Simulation summary

We ran HSE06 on CaNiSi2 [R-3m, rhombohedral] (remark: doubtful: differences from other cells or methods may come from unequal k-meshes, smearings or other settings) and found that its isotropic shear modulus μ (Hill approximation) is 51.85 GPa and its Hill Young's modulus EH is 130.4 GPa.
When α-quartz silicon dioxide is calculated with PBEsol, the structural energy difference relative to the P6222 form is -5.44 meV per atom.
When MnCoGe [P63/mmc, hexagonal] (uniaxially strained by -1.5% along [11-20]) is calculated with PBEsol, the V/N is 11.6 Å³ per atom.
We ran PBEsol on CdScAu [P-62m, hexagonal] and found that its DOS within ~0.2 eV of EF is 0.694 states/eV per atom.
We ran SevenNet-l3i5 (machine-learned potential) on RbMg4Bi3 [P4/mmm, tetragonal] and found that its C44 is 3.35 GPa, its ν (Hill average) is 0.360, its aggregate compressional wave velocity VP is 2.225 km/s, its transverse acoustic velocity vT in polycrystalline form is 1.040 km/s and its Debye temperature from elastic constants is 108.0 K.
We ran HSE06 on CuCd2GaSe4 [Pmn21, orthorhombic] (remark: doubtful) and found that its extinction coefficient κ (λ = 589 nm) is 0.335.
We ran HSE06 on Sr5N2Se2 [C2/m, monoclinic] and found that its shortest Se nearest-neighbour distance is 3.050 Å and its maximum first-shell bond length around selenium is 3.240 Å.
When Sr2Ca2AsBiO [I4mm] is calculated with GLLB-SC (remark: doubtful), the hole effective mass mh* harmonically averaged over directions is 0.355 mₑ.